According to BLYP, rock-salt TmTe (Fm-3m) (4f electrons in the valence) has a spin contribution to the Tm magnetic moment of 1.10 Bohr magnetons.